Zn2SeTe (space group R3m, #160), neutral Te-on-Se antisite, 28 atoms per supercell; GGA-PBEsol; mean outward relaxation of the nearest neighbours around the defect 0.133 angstrom; max. displacement of host atoms 0.149 angstrom
lithium silver fluoride (LiAgF4) (space group P21/c, #14), (001) slab, 8.1 Å thick film; GGA-PBEsol; ionization potential 8.78 eV